Calculated properties

cubic BaCl2 (space group Fm-3m) was studied in r2SCAN, where its electronic part of the relative permittivity (εel) equals 2.77, its lowest Γ-point optical vibrational wavenumber equals 128 cm^-1, its highest phonon frequency at Γ with the non-analytical term correction equals 205 cm^-1 and its average polar-mode frequency ⟨ω⟩ equals 128 cm^-1.
Within r2SCAN, KCa(CO3)F (space group P-6m2) is found to have an electronic part of the relative permittivity (εel) of 2.33, a lowest Γ-point optical vibrational wavenumber of 122 cm^-1, a highest phonon frequency at Γ with the non-analytical term correction of 1556 cm^-1 and an average polar-mode frequency ⟨ω⟩ of 164 cm^-1.